DFT results

Q: What does HSE06 (relaxed in HSE06) give for interstitial H in amorphous InGaZnO4 (168-atom sample no. 5, Fermi level at the conduction band minimum, against ½H2) (remark: a learned potential made the glass; the activation energy is too high, to judge by measurements)?
A: The sum of the lowest formation energy and the long-range migration barrier, charge +1 is 0.26 eV.

Task: estimate the DFT-HSE06 result for interstitial H in amorphous In-Sn-O with an In/Sn atomic ratio of 9/1 (153-atom sample no. 1, Fermi level at the conduction band minimum, against ½H2) (remark: a learned potential made the glass; the activation energy is too high, to judge by measurements on In-Ga-Zn oxides).
Answer: sum of the lowest formation energy and the long-range migration barrier, charge +1 -0.35 eV

Task: estimate the HISS result for interstitial H in amorphous In-Sn-Zn oxide (In:Sn:Zn = 3:1:2) (145-atom sample no. 5, Fermi level at the conduction band minimum, against ½H2) (remark: a learned potential made the glass; the activation energy is too high, to judge by measurements on In-Ga-Zn oxides).
Answer: sum of the lowest formation energy and the long-range migration barrier, charge +1 0.24 eV

Task: estimate the DFT-r2SCAN result for amorphous indium gallium tin oxide (In:Ga:Sn = 4:1:1 in atomic ratio) with interstitial hydrogen (155-atom sample no. 1, Fermi level at the conduction band minimum, against ½H2) (remark: a learned potential made the glass; the activation energy is too high, to judge by measurements on In-Ga-Zn oxides).
Answer: sum of the lowest formation energy and the long-range migration barrier, charge +1 -0.26 eV